| crystal | symmetry | method | states at Fermi level with spin-orbit coupling [per eV per atom] |
|---|---|---|---|
| Sc5Re24 | I-43m | DFT (r2SCAN) | 0.49 |
| Bi2RhLa6 | P-62m | r2SCAN+rVV10 | 0.82 |
| SnNiGd | Pnma | DFT (r2SCAN) | 0.63 |
| TiPd6Sn | P4/mmm | DFT (r2SCAN) | 0.23 |